Simulation summary

Hf$_2$Co$_7$ [C2/m]
functional: r2SCAN meta-GGA
N(E) within ~0.2 eV of E$_F$: 0.993 states/eV per atom
near-E$_F$ spin polarization: -60.46 %
maximum local spin moment: 1.733 Bohr magnetons

NbWMoSe$_6$ [Cm], under biaxial strain of -2% in the (010) plane
functional: HSE06+D3(BJ)
N(E) within ~0.2 eV of E$_F$: 0.322 states/eV per atom

Ti$_4$IrNi$_3$ [R$\bar{3}$m], under biaxial strain of +1.6% in the (0001) plane
functional: HSE06 hybrid DFT
N(E) within ~0.2 eV of E$_F$: 0.834 states/eV per atom
strain energy E$_s$: 4.714 meV per atom
mean biaxial stress (tension positive): 2.889 GPa

KNp$_2$Te$_6$ [Immm], (001)-plane biaxial strain: +3%, cell clamped out of plane
functional: DFT (PBEsol)
N(E) within ~0.2 eV of E$_F$: 1.748 states/eV per atom
near-E$_F$ spin polarization: 90.03 %
strain energy E$_s$: 16.92 meV per atom
mean biaxial stress (tension positive): 2.636 GPa

Co2Al3 [I4/mmm], at 4.5 GPa
functional: TM
N(E) within ~0.2 eV of E$_F$: 0.256 states/eV per atom
near-E$_F$ spin polarization: 64.93 %
maximum local spin moment: 0.614 Bohr magnetons

quaternary Heusler MnRhCoSn [F-43m]
functional: r2SCAN meta-GGA
N(E) within ~0.2 eV of E$_F$: 0.316 states/eV per atom
average Fermi velocity: 6.462 10⁵ m/s
near-E$_F$ spin polarization: 40.47 %
isotropic shear modulus μ (Hill approximation): 74.75 GPa
Hill-averaged Young's modulus: 194.8 GPa
c$_{11}$: 224.1 GPa

MgZr$_3$Ir$_2$NiGa$_2$ [Amm2]
functional: DFT (PBEsol)
N(E) within ~0.2 eV of E$_F$: 0.587 states/eV per atom

Ta3Ir3Cu4 [P3m1]
functional: DFT (PBEsol)
N(E) within ~0.2 eV of E$_F$: 0.896 states/eV per atom

D1a WNi$_4$, +2.4% strain along the [110] axis, no transverse cell relaxation
functional: DFT (PBEsol)
N(E) within ~0.2 eV of E$_F$: 0.937 states/eV per atom
strain energy E$_s$: 7.512 meV per atom
uniaxial stress (+ tensile, − compressive): 8.914 GPa

WMo$_3$N$_4$ [C2/m], +2% uniaxial strain parallel to [001]
functional: DFT (PBEsol)
N(E) within ~0.2 eV of E$_F$: 0.440 states/eV per atom
strain energy E$_s$: 6.035 meV per atom
uniaxial stress (+ tensile, − compressive): 9.887 GPa

SrCa$_3$Au$_4$ [P3m1]
functional: LAK
N(E) within ~0.2 eV of E$_F$: 0.390 states/eV per atom

AgCu$_2$In$_5$ [Cm], under biaxial strain of -1.6% in the (001) plane
functional: HSE06 hybrid DFT
remark: doubtful: the k-mesh, or the interpolation on it, may be too coarse
N(E) within ~0.2 eV of E$_F$: 0.286 states/eV per atom

NbWIr$_6$ [P$\bar{6}$m2]
functional: r2SCAN meta-GGA
N(E) within ~0.2 eV of E$_F$: 0.435 states/eV per atom

ZrMoS$_2$Te$_2$ [P$\bar{6}$m2]
functional: r²SCAN+rVV10
N(E) within ~0.2 eV of E$_F$: 0.586 states/eV per atom

Au$_5$Al [P4/mmm]
functional: r2SCAN meta-GGA
N(E) within ~0.2 eV of E$_F$: 0.271 states/eV per atom

AlBiS [Cmc2$_1$]
functional: SOGGA
N(E) within ~0.2 eV of E$_F$: 0.126 states/eV per atom